Computed values

When HNEtMe adsorbed on bare Ir(111) (molecular adsorption, coverage 0.98 nm⁻²) is calculated with vdW-DF2, the shortest bond from adsorbate N to surface Ir is 2.32 Å.